Computed values

rev-vdW-DF2 + harmonic transition-state theory predicts that C diffusion toward the bulk at the Rh(100) surface (1.7 C atoms/nm², from its most stable site up to 2.15 Å deep to that 2.15 to 4.3 Å deep) has a log₁₀ k (T = 200 °C, k in s⁻¹) of -5.8, a log₁₀ k (T = 300 °C, k in s⁻¹) of -2.5 and a log₁₀ k (T = 400 °C, k in s⁻¹) of -0.2.
transition-state theory on PBE0-D3(BJ)//ωB97M-V with Lindemann falloff predicts that the gas-phase reaction cyclo[CH(CH2CH3)CH2CH2CH2CH2CH2] → cyclo[C(CH2CH3)CH2CH2CH2CH2CH] + H2 (remark: the same calculation in ωB97M-V missed its lab check on main-group rates) has a common logarithm of the gas-phase rate coefficient in s⁻¹ at 300 °C, N$_2$ pressure 100 Pa of -25.6.
RPBE + harmonic transition-state theory on rescaled rev-vdW-DF2 geometries and vibrations gives inward diffusion of S at the Al-terminated RuAl(100) surface (1.4 S atoms/nm², from its most stable site on the surface to that up to 2.15 Å deep) (remark: not checked against measurements; the saddle leads to a state with a displaced host atom) a log₁₀ k (T = 200 °C, k in s⁻¹) of -39.6, a log₁₀ k (T = 300 °C, k in s⁻¹) of -30.7 and a log₁₀ k (T = 400 °C, k in s⁻¹) of -24.4.
transition-state theory on r2SCAN+rVV10 gives the reaction Si-C + HF → Si-F + H-C of one molecule with one Si-C bond in amorphous SiOCN with 11% H (modelled as Si40O40N18C10H14) (at one 1.84 Å bond picked for a low transition state, with the attacked Si bonded to 2 O, 1 N and 1 C, and the leaving C to 4 Si at angles of 96°, 103° and 119° to the bond) (remark: not checked against measurements; the glass is a bond-switching model; other bonds change too; may be several orders of magnitude too high; the highest of 2 saddles; the H passes by way of another atom; a higher saddle may lie on the way; no tunnelling or back reaction) a common logarithm of the rate constant in s⁻¹ at T = 25 °C, given a molecule neighboring the bond of -11.0 and a log10 per-bond rate (s⁻¹, equilibrated with 1 bar of gas, 25 °C) of -11.1.
BEEF-vdW + harmonic transition-state theory on rescaled rev-vdW-DF2 geometries and vibrations gives N migration (outward) at Al$_3$Ta(110) (Al termination) (1.4 N atoms/nm², from its most stable site up to 2.15 Å deep to that on the surface) (remark: not checked against measurements; a lower route may have been missed) a log₁₀ k (T = 200 °C, k in s⁻¹) of 4.9, a log₁₀ k (T = 300 °C, k in s⁻¹) of 6.2 and a log₁₀ k (T = 400 °C, k in s⁻¹) of 7.2.
transition-state theory on r2SCAN+rVV10 gives the reaction Si-OH + H2O → Si-OH + H2O of one molecule with one Si-OH bond in amorphous SiO$_2$ with one OH group per six Si atoms (Si$_{36}$O$_{75}$H$_6$ model) (at one 1.62 Å bond picked as typical, with the attacked Si bonded to 4 O, and the leaving O to 1 H and 1 Si at an angle of 118° to the bond) (remark: not checked against measurements; the glass is a bond-switching model; may be several orders of magnitude too high; the highest of 2 saddles; no tunnelling or back reaction) a common logarithm of the rate constant in s⁻¹ at T = 25 °C, given a molecule neighboring the bond of -10.8 and a log10 per-bond rate (s⁻¹, equilibrated with 1 bar of gas, 25 °C) of -11.2.
RPBE + harmonic transition-state theory on rescaled rev-vdW-DF2 geometries and vibrations gives outward diffusive transport of nitrogen at the stepped (321)-oriented Mo surface (1.8 N atoms/nm², from its most stable site 2.15 to 4.3 Å deep to that up to 2.15 Å deep) a log₁₀ k (T = 200 °C, k in s⁻¹) of 3.9, a log₁₀ k (T = 300 °C, k in s⁻¹) of 5.5 and a log₁₀ k (T = 400 °C, k in s⁻¹) of 6.6.
transition-state theory on ωB97M-V//PBE0-D3(BJ) with Lindemann falloff predicts that the gas-phase reaction SiI3OCH3 → SiIOCH3 + I2 (remark: this method missed its lab check on main-group rates; the program warned about an electronic state) has a common logarithm of the gas-phase rate coefficient in s⁻¹ at 300 °C, N$_2$ pressure 100 Pa of -14.6.